First-principles data

formula & system & theory & remark & ΔE$_B$(In 3d) with respect to the pristine-film In average [eV] \\
\hline
reduced-density amorphous InGaZnO$_4$ (ρ = 5.24 g cm⁻³) & In atom (with a share of the trapped electrons; neighbours O at 2.06 and 2.15 Å; H at 1.89 Å; nearest metal In at 2.76 Å; 1.55 Å from the defect) at an O vacancy holding one H (charge -1; as H on metal; the missing O was bonded to 2 In and 2 Zn; nearest metals In at 1.5 Å, In at 2.1 Å, Zn at 2.5 Å, Zn at 2.6 Å and Ga at 3.9 Å) & r²SCAN ΔSCF & not checked against measurements; a learned potential made the glass; metals trap two of the electrons, and in HSE06 such forms are almost never as stable as charge +1; without the cell's charged background, about 0.2 eV higher per unit of positive charge & 0.39 \\